Simulation summary

When an In atom (neighbours O at 2.11, 2.11, 2.14, 2.17 and 2.20 Å; nearest metal Ga at 3.07 Å; 4.45 Å from the defect) at an O vacancy (charge +1; the missing O was bonded to 1 In, 1 Ga and 1 Zn; nearest metals Zn at 1.9 Å, Ga at 2.0 Å, In at 2.6 Å, Ga at 2.6 Å and In at 2.9 Å) in a-InGaZnO4 is calculated with HSE06 on r2SCAN geometries (remark: a learned potential made the glass; it may ionize in a larger cell; this form is never the stable one in HSE06), the l = 0 component of the spin population in the atom's PAW augmentation sphere is 0.004 electrons, the p component of the local spin magnetization in the PAW sphere is 0.002 electrons and the atomic d spin population ρ_d within the PAW radius is 0.001 electrons.